Simulation summary

* NaKB2Te2O10 [Pna21, No. 33]: r2SCAN, harmonic lowest optical phonon at Γ (negative if imaginary) by r2SCAN 41 cm⁻¹, highest phonon at Γ without the LO shift by r2SCAN 1060 cm⁻¹, lowest phonon among the waves that double the cell (negative if imaginary) by r2SCAN 49 cm⁻¹, most imaginary phonon (negative, or 0 if there is none) by r2SCAN 0 cm⁻¹, top of the phonon spectrum by r2SCAN 1068 cm⁻¹, mean phonon frequency by r2SCAN 466 cm⁻¹
* AlGaTi3C2 [P3m1, No. 156]: r2SCAN meta-GGA net magnetic moment 0.00 μB/atom
* MoScB4 [Pbam, No. 55], hydrogen interstitial: r2SCAN+rVV10, against HSE06's band edges formation energy of interstitial H⁺ at the valence-band top 1.42 eV
* Ni4CoSc4Si [P4/m, No. 83]: r2SCAN meta-GGA density 5.71 g/cm³, cohesive energy 4.86 eV/atom, states at Fermi level 0.54 per eV per atom
* K8FeSb7S16 [C2]: r2SCAN+rVV10 (remark: the magnetic order is undecided) net magnetic moment 0.16 μB/atom
* CdS2 [Pbca]: r2SCAN+rVV10 calculated band gap 1.31 eV
* Hf3InN2 (10-11) surface [P63/mmc, No. 194]: r2SCAN meta-GGA surface energy 1.75 J/m2
* Hf2CrN4 [P63/mmc, No. 194]: r2SCAN meta-GGA density 9.59 g/cm³, energy above competing phases 115 meV/atom, cohesive energy 6.43 eV/atom, states at Fermi level 0.20 per eV per atom
* Hf4In2N3 [P-3m1, No. 164]: r2SCAN meta-GGA formation energy -1.31 eV/atom
* BeCa2GeSiO7 [P21, No. 4]: HSE06 hybrid DFT calculated least direct gap 6.42 eV
* Hf5Si3 [P63/mcm], interstitial O: r2SCAN meta-GGA binding energy of one added O atom 5.54 eV, volume that one added O atom takes up -3.2 Å³, change of the cell's net moment with one O atom added 0.00 μB
* Li2PbGeS4 [I-42m]: DD-r2SCANH with spin-orbit coupling excess of the least direct gap over the band gap by DD-r2SCANH 0.06 eV
* InCuI2 [I-42d, No. 122]: HSE06+D3 calculated least direct gap 2.31 eV, calculated band gap with spin-orbit coupling 1.75 eV, density 5.77 g/cm³, energy above competing phases 117 meV/atom
* MgLiNaTe2 [P3m1, No. 156]: optB86b-vdW volume 27.9 Å³/atom
* AlF4 [I41/amd, No. 141]: r2SCAN meta-GGA hole self-trapping energy 0.88 eV, depth of the self-trapped hole's level 1.87 eV
* Ti4ON [P-3m1, No. 164]: r2SCAN meta-GGA calculated band gap 0.00 eV
* Sn7Ge15IrO48P [P1, No. 1]: r2SCANh formation energy -1.75 eV/atom
* MnMgKAs2 [I-4m2, No. 119]: r2SCAN meta-GGA shear modulus 16 GPa, Young's modulus 40 GPa
* λ-Ta2O5, helium interstitial: r2SCAN meta-GGA change of the cell's net moment with one He atom added 0.00 μB
* Zn4Ni9NbLi2Sb2 [I4/mmm, No. 139]: r2SCAN meta-GGA formation energy -0.28 eV/atom
* AgIn5Hf2B8O24 [R-3, No. 148]: r2SCAN meta-GGA shear modulus 57 GPa, Young's modulus 151 GPa
* BeMgSi2N4 [Pc, No. 7], hydrogen interstitial: r2SCAN meta-GGA (remark: in a cell of 32 atoms) binding energy of one added H atom -2.80 eV, volume that one added H atom takes up 7.5 Å³
* MoTaS4 [Pbcm, No. 57]: r2SCAN meta-GGA volume 19.6 Å³/atom
* SnMgLi2Se4 [P21, No. 4]: the study of doping limits (r2SCAN+rVV10, against HSE06's band edges) p-type doping limit above the valence-band top 1.01 eV, n-type doping limit below the conduction-band bottom 1.04 eV, lower doping limit 1.01 eV